Calculated properties

Q: What does DFT (r2SCAN) give for ordered Ge0.5Si0.5O2 in #65?
A: The average volume per atom is 9 Å³ per atom.

Task: estimate the DFT-PBEsol result for PbSn3SSe2Te in #47.
Answer: average volume per atom 27 Å³ per atom

Task: estimate the MACE-MPA-0 (machine-learned potential) result for AlB3Sb4 in #215.
Answer: average volume per atom 21 Å³ per atom

Q: What does DFT-PBE give for ordered Ga0.5Al0.5Sb in #160?
A: The average volume per atom is 30 Å³ per atom.